DFT results

Mo((CH3)3CN)2(N(CH3)2)2* → Mo((CH3)3CN)2(CH3NCH2)(N(CH3)2)* + H* on Mo(321) with 5.4 CH3/nm² preadsorbed, surface cell area 1.67 nm²
functional: harmonic transition-state theory on optB88-vdW//rev-vdW-DF2
remark: the same calculation in rev-vdW-DF2 missed its lab check on clean surfaces' barriers; the layer rearranges into a higher form than its reference, and a lower one may exist; an adsorbed state may be short-lived; the barrier may be far too high, as the path may not begin at the reactant's lowest pose; the search may have missed a lower arrangement of the layer; may be too fast, as any rise to the separated fragments isn't counted
log10 of the rate constant of the forward reaction in s⁻¹ at 200 °C: -0.3
log10 of the rate constant of the forward reaction in s⁻¹ at 300 °C: 1.9
log10 of the rate constant of the forward reaction in s⁻¹ at 400 °C: 3.5

reaction Ir(EtCp)(cod)* + O* → Ir(cyclo[CCH2CH2CHCHCH2CH2CH])(EtCp)* + OH* on Ir(211), cod: 1,5-cyclooctadiene
functional: harmonic transition-state theory on rev-vdW-DF2
remark: this method missed its lab check on barriers; an adsorbate's ring lies on the surface, and has nearly left its metal; the barrier may be far too high, as the path may not begin at the reactant's lowest pose
200 °C forward rate constant per site at unit coverages, log10(k/s⁻¹): 4.2
300 °C forward rate constant per site at unit coverages, log10(k/s⁻¹): 5.7
400 °C forward rate constant per site at unit coverages, log10(k/s⁻¹): 6.8
lg(k_rev/s⁻¹) at 300 °C, site-normalised, unit coverages: -6.4

PF2* dissociation to PF* + F* at the (100) surface of rhodium
functional: harmonic transition-state theory on rev-vdW-DF2
remark: this method missed its lab check on barriers
log10 of the rate constant of the forward reaction in s⁻¹ at 200 °C: 8.2
log10 of the rate constant of the forward reaction in s⁻¹ at 300 °C: 9.0
log10 of the rate constant of the forward reaction in s⁻¹ at 400 °C: 9.5
lg(k_rev/s⁻¹) at 300 °C, site-normalised, unit coverages: 3.7

the reaction Ti(C6H6)2* → Ti(cyclo[CCHCHCHCHCH])(C6H6)* + H* on Si-terminated C54-TiSi2(111) precovered with 7.7 CH3 per nm², 1.82 nm² cell
functional: harmonic transition-state theory on optB88-vdW//rev-vdW-DF2
remark: the same calculation in rev-vdW-DF2 missed its lab check on clean surfaces' barriers; the surface itself rearranges; the layer rearranges into a higher form than its reference, and a lower one may exist; the barrier may be too low, as DFT didn't follow the whole path; may be too fast, as any rise to the separated fragments isn't counted
log10 of the rate constant of the forward reaction in s⁻¹ at 200 °C: -13.3
log10 of the rate constant of the forward reaction in s⁻¹ at 300 °C: -9.0
log10 of the rate constant of the forward reaction in s⁻¹ at 400 °C: -6.0
log10 of the reactive sticking probability at 300 °C, assuming no blocking by the layer: -19.6

elementary step HCOOH* → CHOH* + O* on O-covered Ru(0001) with 9.8 preadsorbed O atoms per nm², surface cell area 1.02 nm²
functional: harmonic transition-state theory on RPBE//rev-vdW-DF2
remark: the barrier may be too high, as the path starts above the reactants' lowest state
log10 of the rate constant of the forward reaction in s⁻¹ at 200 °C: -5.4
log10 of the rate constant of the forward reaction in s⁻¹ at 300 °C: -2.4
log10 of the rate constant of the forward reaction in s⁻¹ at 400 °C: -0.2
lg(k_rev/s⁻¹) at 300 °C, site-normalised, unit coverages: 5.2
log10 of the reactive sticking probability at 300 °C, assuming no blocking by the layer: -18.7

reaction Ni(CH2CHCH2)(Cp)* + H* → Ni(Cp)* + CH3CHCH2* on Ni-terminated δ-Ni2Si(100) (axes b < a < c) precovered with 7.6 H per nm², surface cell area 1.05 nm²
functional: harmonic transition-state theory on optB88-vdW//rev-vdW-DF2
remark: the same calculation in rev-vdW-DF2 missed its lab check on clean surfaces' barriers; the layer rearranges into a higher form than its reference, and a lower one may exist; an adsorbate's ring lies on the surface, and has nearly left its metal; the barrier may be too low, as DFT didn't follow the whole path; DFT didn't follow the whole path; may be too fast, as any rise to the separated fragments isn't counted
200 °C forward rate constant per site at unit coverages, log10(k/s⁻¹): 5.2
300 °C forward rate constant per site at unit coverages, log10(k/s⁻¹): 6.6
400 °C forward rate constant per site at unit coverages, log10(k/s⁻¹): 7.5

reaction H2* → 2 H* on Al-terminated RuAl(100) precovered with 20.5 H per nm², surface cell area 1.07 nm²
functional: harmonic transition-state theory on r2SCAN+rVV10//rev-vdW-DF2
remark: the same calculation in rev-vdW-DF2 missed its lab check on clean surfaces' barriers
log10 of the rate constant of the forward reaction in s⁻¹ at 200 °C: -3.9
log10 of the rate constant of the forward reaction in s⁻¹ at 300 °C: -1.1
log10 of the rate constant of the forward reaction in s⁻¹ at 400 °C: 0.9
lg(k_rev/s⁻¹) at 300 °C, site-normalised, unit coverages: 4.2
log10 of the reactive sticking probability at 300 °C, assuming no blocking by the layer: -11.7

cleavage of AlCl3I* into AlCl2I* and Cl* on the Al/Cu-terminated (101) surface of θ-phase CuAl2
functional: harmonic transition-state theory on optB88-vdW//rev-vdW-DF2
remark: the same calculation in rev-vdW-DF2 missed its lab check on barriers
log10 of the rate constant of the forward reaction in s⁻¹ at 200 °C: 12.4
log10 of the rate constant of the forward reaction in s⁻¹ at 300 °C: 12.4
log10 of the rate constant of the forward reaction in s⁻¹ at 400 °C: 12.4
lg(k_rev/s⁻¹) at 300 °C, site-normalised, unit coverages: 7.9